Computed values

In2V2O7 (110) surface (#12), 5.1 Å film / PBEsol / work function 5.29 eV
NbPd2 (100) surface (#139), 10.0 Å film / LDA (remark: doubtful: it includes the strain energy of another functional's geometry) / surface energy 2.80 J/m2
Cs3PdH5 (P4/mbm), neutral H vacancy (1-fold site), 36-atom cell / mBEEF / net spin moment of the cell 1 μB / largest spin moment on one atom 0.333 μB
MoIr4Cu3Al4 (#5), neutral aluminum vacancy (next to 5 Al, 5 Cu and 2 Ir), 36-atom cell, from the pure elements / PET-MAD-S 1.6 (machine-learned potential) / formation energy 1.64 eV
NbCrTe5 (#11) / r2SCAN / bulk modulus 22 GPa
IrB (100) surface (#62), 11.5 Å film / PET-MAD-S 1.6 (machine-learned potential) / surface energy 1.12 J/m2
Fe2Pt3Al (#65) / HISS / calculated band gap 0.00 eV
EuFe2P2 (101) surface (#139), 10.6 Å film / r2SCAN (remark: doubtful) / largest spin moment on one atom 6.794 μB
TaSnSSe3 (#156), neutral tin-on-sulfur antisite, 24-atom cell, from the pure elements / r2SCAN+rVV10 (remark: doubtful: it includes the strain energy of another functional's geometry) / formation energy 2.56 eV
K5PtAgO2 (#123) / PBEsol / volume 28.6 Å³/atom
SnGeTe3 (#162), sheet, 2 layers / BEEF-vdW / cleavage energy 0.21 J/m2
Ag2HgI4 (101) surface (#121), 11.3 Å film / PBEsol / surface energy 0.11 J/m2
AgAlSiO4 (#82), aluminum-site tin, 1 in 5 / LAK / net spin moment of the cell 0.969 μB / largest spin moment on one atom 0.207 μB
CoFe (010) surface (#67), 5.9 Å film / PBEsol / density of states within about 0.2 eV of the Fermi level 0.967 states/eV per atom / spin polarisation near the Fermi level -66.92 % / largest spin moment on one atom 2.719 μB
PtAu2Zn (#119), neutral platinum-on-gold antisite (site 2 of 2), 32-atom cell / r2SCAN / mean outward shift of the defect site's first shell of neighbours -0.031 Å / largest shift of a host atom 0.068 Å
Ca3Ga2O6 (#139), oxygen-site nitrogen (2-fold site), 8.33% N / r2SCAN+D3(BJ)-ATM / net spin moment of the cell 1 μB / largest spin moment on one atom 0.643 μB
zinc-blende InP (F-43m), (110) surface, 14.5 Å film / WC (remark: doubtful: it includes the strain energy of another functional's geometry) / surface energy 0.72 J/m2 [measured: surface energy 0.86 J/m² (single crystal, (110) face, indentation bend fracture)]
ScIn2Al3N6 (#8), aluminum-site cadmium (site 2 of 3), 1 in 9 / PBEsol / substitution energy 5.38 eV
Au3AgSn3 (R-3), (10-11) surface, 12.9 Å film / HISS / work function 4.45 eV
Ti2Ir3Rh3 (P-6m2), neutral Ti vacancy (site 1 of 2), 24-atom cell / PBEsol / density of states within about 0.4 eV of the Fermi level 0.845 states/eV per atom
Bi2Sb4S4Te5 (#8), sheet, 1 layer / HSE06+D3(BJ) / electron affinity 4.50 eV
PbSnSTe (P21/m), (010) surface, 6.5 Å film / LDA / electron affinity 4.26 eV
ordered PbSe0.5Te0.5 (101) surface (#129), 8.4 Å film / vdW-DF-cx / surface energy 0.50 J/m2
NdY3S6 (001) surface (#11), 10.6 Å film / r2SCAN (remark: doubtful) / calculated band gap 1.25 eV
AlGa3S4Se2 (#8) / PBEsol (remark: doubtful) / electron effective mass 0.26 m_e
InGa2AlAs4 (Pm), neutral As vacancy (next to 2 Al, 1 Ga and 1 In), 32-atom cell / PBEsol (remark: doubtful) / net spin moment of the cell 0.334 μB / largest spin moment on one atom 0.022 μB
KClF2 (R-3m), Br substituting for Cl, 1 in 8 / vdW-DF3-opt1 / calculated widest gap near the Fermi level 2.945 eV / calculated gap between filled and empty levels 2.945 eV
LiMgInO3 (010) surface (#44), 6.4 Å film / HSEsol / electron affinity 2.64 eV
h-TiAl2, aluminum-site iron (site 3 of 3), 1 in 24 / PET-OMat-S (machine-learned potential) / substitution energy 0.65 eV
Y4InSnC2 (#187) / PBEsol / formation energy -0.53 eV/atom
WFe3 (111) surface (#221), 6.2 Å film / PBEsol / work function 5.29 eV
Ca2Ir4Ga3Sn (#115), neutral calcium-on-gallium antisite (4-fold site), 30-atom cell, from the pure elements / HSE06 (remark: doubtful: it includes the strain energy of another functional's geometry) / formation energy 0.80 eV